crystal  symmetry  functional  ΔEf [eV atom⁻¹]
cubic BaPt  Pm-3m  DFT (r2SCAN)  -0.78